Calculated properties

LAK on r²SCAN geometries gives an O atom (bonded to 2 In and 2 Zn; 2.70 Å from the defect) at interstitial H (charge -1; as a hydroxyl; nearest metals Ga at 2.4 Å, Zn at 2.4 Å, Zn at 2.6 Å, Zn at 2.7 Å and Zn at 2.9 Å) in amorphous multicomponent oxide with In, Ga and Zn cations in a mole ratio of 2:1:2 (remark: such values missed their lab check; a learned potential made the glass; metals trap two of the electrons, and in HSE06 such forms are almost never as stable as charge +1; includes a lasting rearrangement of the glass) a C_Q(¹⁷O) of 1.79 MHz.